Simulation summary

PBEsol+D3(BJ) predicts that B5N3PAs (Imm2) (at 6 GPa) has a computed energy gap of 0.30 eV.
r2SCAN predicts that TaGa (Cmcm) has a computed energy gap of 0.00 eV.
r2SCAN gives tetragonal ordered CdSe$_{0.125}$Te$_{0.875}$ (P-42m, No. 111) a computed energy gap of 1.10 eV.
HSEsol+SOC gives hexagonal AgYAl (P6$_3$/mmc, No. 194) (constrained to the MgYAl lattice) a computed energy gap of 0.00 eV.
HSE06 gives monoclinic MnFeIr$_6$Al$_4$ (C2/m, No. 12) a computed energy gap of 0.00 eV.
DD-PBE0 predicts that monoclinic BaSr$_5$Se$_2$Te$_4$ (C2/m, No. 12) has a computed energy gap of 2.77 eV.
GW (G₀W₀@r2SCAN) gives Be2PN3 (Cmc21) a computed energy gap of 6.78 eV.
r2SCAN+D3(BJ) gives RbGaC2O6 (R-3) (on the lattice of RbAlC2O6) a computed energy gap of 4.73 eV.